Calculated properties

1. α-aluminum oxide (R-3c), osmium dopant on an aluminum site, in its lowest form at each charge: DFT (r2SCAN) (remark: not checked against measurements) (−/0) thermodynamic transition level above the valence band edge 4.21 eV, pressure coefficient of the energy separation from the VBM up to the (0/-1) level 8 meV/GPa, pressure coefficient of the (0/-1) transition level relative to the conduction band, as depth below the CBM 41 meV/GPa
2. B-niobium(V) oxide, selenium dopant on an oxygen site, on the 8f site with 2 Nb neighbours at a mean 1.94 Å: r2SCAN with HSE06 band edges (remark: the host's gap is unsure) (2+/4+) thermodynamic transition level above the valence band edge 2.60 eV, (2+/4+) thermodynamic transition level below the conduction band edge 1.46 eV, (0/2+) thermodynamic transition level above the valence band edge 2.71 eV, (0/2+) thermodynamic transition level below the conduction band edge 1.35 eV
3. AlN (aluminum nitride), boron dopant on an aluminum site: DD-RSH-CAM (0/+) thermodynamic transition level above the valence band edge 1.37 eV, (0/+) thermodynamic transition level below the conduction band edge 5.03 eV
4. baddeleyite-type hafnia, pair made of a magnesium dopant on a hafnium site and an oxygen vacancy defect, on the O site with 3 Hf neighbours at a mean 2.08 Å, net spin 0 μB at charge +2 and 1 μB at charge +1: HISS (remark: one charge is never the lowest (negative U); this method missed its lab check) (+/2+) thermodynamic transition level above the valence band edge 1.70 eV, (+/2+) thermodynamic transition level below the conduction band edge 4.87 eV
5. ScAl7N8 (Cm), boron dopant on a scandium site, an ordered alloy: r2SCAN with HSE06 band edges + a polaron self-interaction correction (remark: the host's gap may be too narrow) (0/+) thermodynamic transition level above the valence band edge 1.07 eV, (0/+) thermodynamic transition level below the conduction band edge 4.27 eV
6. monoclinic zirconium dioxide (P21/c), pair made of a carbon dopant on an oxygen site and a silicon dopant on a zirconium site, in its lowest form at each charge: hybrid DFT (HSE06) (remark: its two charges lie on unlike sites or axes; not checked against measurements) (2−/2+) thermodynamic transition level above the valence band edge 3.49 eV, pressure coefficient of the energy separation from the VBM up to the (+2/-2) level 14 meV/GPa, pressure coefficient of the (+2/-2) transition level relative to the conduction band, as depth below the CBM -18 meV/GPa
7. 4H-silicon carbide (P63mc), pair made of a nitrogen dopant on a carbon site and a phosphorus dopant on a carbon site, in its lowest form at each charge: hybrid DFT (HSE06) (remark: the pair may not be bound; its two charges lie on unlike sites or axes; not checked against measurements) (+/2+) thermodynamic transition level above the valence band edge 2.62 eV, pressure coefficient of the energy separation from the VBM up to the (+2/+1) level 4 meV/GPa, pressure coefficient of the (+2/+1) transition level relative to the conduction band, as depth below the CBM -1 meV/GPa
8. sinoite (disilicon dinitride oxide), pair made of a boron dopant on a silicon site and an oxygen vacancy defect, in its lowest form at each charge: DFT (r2SCAN) (remark: not checked against measurements) (0/+) thermodynamic transition level above the valence band edge 2.08 eV, pressure coefficient of the energy separation from the VBM up to the (+1/0) level -2 meV/GPa, pressure coefficient of the (+1/0) transition level relative to the conduction band, as depth below the CBM 68 meV/GPa
9. Al7BN8 (Cm), chromium interstitial, an ordered alloy: r2SCAN with HSE06 band edges (remark: a lower state may be missing; less sure for a partly filled d or f shell; a charge may not be stable; the host's gap may be too narrow) (2−/−) thermodynamic transition level above the valence band edge 4.51 eV, (2−/−) thermodynamic transition level below the conduction band edge 0.58 eV, (3−/2−) thermodynamic transition level above the valence band edge 4.52 eV, (3−/2−) thermodynamic transition level below the conduction band edge 0.56 eV
10. hexagonal La2O3 (P-3m1), interstitial Mn: hybrid DFT (HSE06) (remark: a lower state may be missing; less sure for a partly filled d or f shell; r2SCAN misplaces the host's 4f levels; an unsure finite-size correction; the carriers may be the host's own; a charge may not be stable; the host's gap may be too narrow; this method missed its lab check) (4+/5+) thermodynamic transition level above the valence band edge 0.57 eV, (4+/5+) thermodynamic transition level below the conduction band edge 4.66 eV
11. HfZrO4 (HZO) (P-1), beryllium dopant on a zirconium site, an ordered alloy: G₀W₀@r2SCAN + r2SCAN relaxation energies (remark: the host's gap may be too narrow; the carriers probably lie mostly on the host's atoms; not converged with the cell's size; not checked against measurements) (+/2+) thermodynamic transition level above the valence band edge 1.09 eV
12. Al2SbAs (P-4m2), Rh on Al's site, an ordered alloy: DD-RSH-CAM (remark: spin-orbit coupling matters here, and is left out; less sure for a partly filled d or f shell) (0/+) thermodynamic transition level above the valence band edge 0.14 eV, (0/+) thermodynamic transition level below the conduction band edge 1.28 eV, (−/0) thermodynamic transition level above the valence band edge 1.05 eV, (−/0) thermodynamic transition level below the conduction band edge 0.37 eV
13. interstitial Co in a-SiOₓ with stoichiometry parameter x = 1.5, mean over cells' lowest sites: HSE06 on r2SCAN geometries (remark: not checked against measurements; the glass is a bond-switching model; this method may prefer other sites) (+/2+) thermodynamic transition level above the valence band edge 0.09 eV, (0/+) thermodynamic transition level above the valence band edge 1.69 eV
14. zinc-blende GaAs (F-43m), interstitial N, in its lowest form at each charge: hybrid DFT (HSE06) (remark: the spin is unsure) (0/+) thermodynamic transition level above the valence band edge 0.06 eV, pressure coefficient of the energy separation from the VBM up to the (+1/0) level -8 meV/GPa, pressure coefficient of the (+1/0) transition level relative to the conduction band, as depth below the CBM 126 meV/GPa
15. antimonselite (antimony triselenide), germanium dopant on a selenium site, on the 4c site with 3 Sb neighbours at a mean 2.87 Å: DD-RSH-CAM (2+/4+) thermodynamic transition level above the valence band edge 0.50 eV, (2+/4+) thermodynamic transition level below the conduction band edge 0.88 eV, (0/2+) thermodynamic transition level above the valence band edge 0.62 eV, (0/2+) thermodynamic transition level below the conduction band edge 0.75 eV, (2−/0) thermodynamic transition level above the valence band edge 1.00 eV, (2−/0) thermodynamic transition level below the conduction band edge 0.37 eV
16. GaN (gallium nitride), pair made of a phosphorus dopant on a nitrogen site and a scandium dopant on a gallium site, net spin 1 μB at charge +1 and 0 μB at charge 0: hybrid DFT (HSE06) (remark: the pair isn't bound at some charges) (0/+) thermodynamic transition level above the valence band edge 0.28 eV, (0/+) thermodynamic transition level below the conduction band edge 2.94 eV
17. MgO (magnesium oxide), palladium dopant on a magnesium site, net spin 0 μB at charge +2 and 1 μB at charge +1: DD-r2SCAN (+/2+) thermodynamic transition level above the valence band edge 2.51 eV, (+/2+) thermodynamic transition level below the conduction band edge 6.12 eV
18. zircon-type ZrSiO4, pair made of a nitrogen dopant on an oxygen site and a phosphorus dopant on a silicon site, in its lowest form at each charge: DFT (r2SCAN) (remark: not checked against measurements) (2−/0) thermodynamic transition level above the valence band edge 5.20 eV, pressure coefficient of the energy separation from the VBM up to the (0/-2) level 28 meV/GPa, pressure coefficient of the (0/-2) transition level relative to the conduction band, as depth below the CBM 0 meV/GPa
19. GaSb (gallium antimonide), platinum dopant on a gallium site: r2SCAN+rVV10 with HSE06 band edges (remark: an unsure finite-size correction; spin-orbit coupling matters here, and is left out; less sure for a partly filled d or f shell) (−/0) thermodynamic transition level above the valence band edge 0.23 eV, (−/0) thermodynamic transition level below the conduction band edge 0.65 eV
20. cubic diamond (carbon), pair made of oxygen at a substitutional site and sulfur at a substitutional site, in its lowest form at each charge: hybrid DFT (HSE06) (+/2+) thermodynamic transition level above the valence band edge 1.29 eV, pressure coefficient of the energy separation from the VBM up to the (+2/+1) level 8 meV/GPa, pressure coefficient of the (+2/+1) transition level relative to the conduction band, as depth below the CBM -3 meV/GPa
21. Y substituting for B in free-standing single-layer h-BN: r2SCAN+rVV10 with spin–orbit coupling (remark: the electrons may not be bound; such values missed their lab check) (−/0) thermodynamic transition level above the valence band edge 4.20 eV, (0/-1) charge transition level relative to the vacuum level -1.84 eV
22. Ta3N5 (tantalum(V) nitride) (Cmcm), gold interstitial: G₀W₀@r2SCAN + r2SCAN relaxation energies (remark: a lower state may be missing; spin-orbit coupling matters here, and is left out; less sure for a partly filled d or f shell; not converged with the cell's size; not checked against measurements) (+/3+) thermodynamic transition level above the valence band edge 0.42 eV
23. diamond cubic Si (Fd-3m), Se on Si's site next to Te on Si's site, net spin 1 μB at charge +1 and 0 μB at charge 0: HISS (remark: depends on the cell's size; this method missed its lab check) (0/+) thermodynamic transition level above the valence band edge 1.33 eV, (0/+) thermodynamic transition level below the conduction band edge 0.09 eV
24. zinc-blende SiGe, pair made of a silicon vacancy defect and the hydrogen interstitial, an ordered alloy, net spin 2 μB at charge -1 and 1 μB at charge -2: DD-r2SCAN (remark: the spin is unsure) (2−/−) thermodynamic transition level above the valence band edge 0.86 eV, (2−/−) thermodynamic transition level below the conduction band edge 0.24 eV
25. fluorite calcium fluoride, lanthanum dopant on a calcium site, net spin 0 μB at charge -1 and 1 μB at charge -2: DFT (r2SCAN) (remark: one charge would lose its carrier to a band; this method missed its lab check) (2−/−) thermodynamic transition level above the valence band edge 8.21 eV, (2−/−) thermodynamic transition level below the conduction band edge -0.18 eV
26. 2H-molybdenum ditelluride, cobalt interstitial: DD-RSH-CAM (remark: a lower state may be missing; less sure for a partly filled d or f shell; this method missed its lab check) (0/+) thermodynamic transition level above the valence band edge 0.42 eV, (0/+) thermodynamic transition level below the conduction band edge 0.72 eV, (−/0) thermodynamic transition level above the valence band edge 0.83 eV, (−/0) thermodynamic transition level below the conduction band edge 0.31 eV